Calculated properties

Within r²SCAN+rVV10, a freestanding (11-20)-oriented film of wurtzite ZnO (P63mc, 10 cation layers thick) (1 O removed per 29 Å² of each surface, with 2 Cl added in place of each) (remark: not checked against measurements) is found to have a mean bond length of Cl bound to 2 cations (at the surface) of 2.33 Å, a mean Bader charge of Cl bound to 2 cations (at the surface) of -0.59 e, a mean bond length of Cl bound to 3 cations (at the surface) of 2.42 Å, a mean Bader charge of Cl bound to 3 cations (at the surface) of -0.63 e, a mean bond length of O bound to 3 cations (at the surface) of 1.87 Å and a mean Bader charge of O bound to 3 cations (at the surface) of -1.25 e.